Simulation summary

Compound & Case & Functional & Calculated electronic band gap [eV] \\
\hline
AlPd$_{8}$ & (001)-oriented film, t ≈ 8 Å, outermost Al atoms replaced with Si & HSE06 & 0.00 \\